Simulation summary

BaSrHfS4 (space group Cmcm) by AK13 (remark: doubtful) => CBM effective mass 0.35 m_e
BeCdSnO4 (space group P-42c) by DFT (r2SCAN) => CBM effective mass 0.28 m_e
K2TlPO4 (space group Imm2) by DFT (r2SCAN) (remark: doubtful) => CBM effective mass 1.12 m_e
Al2GaPAs2 (space group Imm2), +6.75% shear strain between [100] and [001] by DFT (LDA) (remark: doubtful: the differences between the cells may be largely numerical noise or rounding) => CBM effective mass 0.32 m_e
MgInGaTe4 (space group I-4) by DFT (LDA) => CBM effective mass 0.11 m_e
TaNbI6Br2 (space group C2), +1.5% uniaxial strain along [010], other dimensions held by DFT (LDA) => CBM effective mass 1.66 m_e
HfSnO4 (space group P-4m2), P = 6 GPa by MS2 => CBM effective mass 0.30 m_e
Mg2AgAlSe4 (space group I-42m) by hybrid DFT (HSE06) => CBM effective mass 0.19 m_e
PbTiGeO5 (space group C2/c) by DFT-PBEsol => CBM effective mass 1.09 m_e
Ag3AsO3 (space group R3c) by DFT (LDA) => CBM effective mass 1.11 m_e
SrCd2H6 (space group C2/m) by DFT (r2SCAN) (remark: doubtful) => CBM effective mass 0.65 m_e
KO (potassium peroxide) (space group Cmce), ε_[100] = +1.5%, uniaxial by mBJ => CBM effective mass 1.31 m_e
Ga2Al4N3P3 (space group Cm), +2% biaxial strain parallel to (100) by DFT-PBEsol (remark: doubtful: the gap is so narrow that the bands may be inverted) => CBM effective mass 0.29 m_e
wolframite-type scandium tantalate (space group P2/c), ε_[010] = -2.4%, uniaxial by vdW-DF-C09 (remark: doubtful) => CBM effective mass 2.03 m_e
C6H12N3OP (space group R3m), at 2 GPa by DFT (r2SCAN) => CBM effective mass 0.96 m_e
AgGaS2 (silver gallium sulfide) (space group P3m1), ε_[11-20] = +1.5%, uniaxial by GLLB-SC (remark: doubtful: the cells may differ in a second way, such as a distortion that only some of them made, so their differences needn't come from the stated change) => CBM effective mass 0.39 m_e
BeLi2F4 (space group I-42m) by r2SCAN+D3(BJ) => CBM effective mass 0.73 m_e
Sn2BiScSe2S3 (space group Cm) by OFR2 => CBM effective mass 0.24 m_e
C11H12FIN4O3 (space group P1), P = 2 GPa by vdW-DF3-opt1 (remark: doubtful) => CBM effective mass 1.65 m_e
O (oxygen) (space group C2/m), P = 4.5 GPa by r2SCAN+D3(BJ) (remark: doubtful) => CBM effective mass 1.25 m_e
KScTe2 (space group R-3m) by DFT-PBEsol => CBM effective mass 0.59 m_e
La4SiGeBr4 (space group P2/m), +3.6% [100]/[010] shear strain by EV93 (remark: doubtful) => CBM effective mass 0.44 m_e
La3Au3Bi2AsH3 (space group R3) by WC (remark: doubtful) => CBM effective mass 1.28 m_e
C12H24N2Se2 (space group P-1) by rVV10 => CBM effective mass 3.20 m_e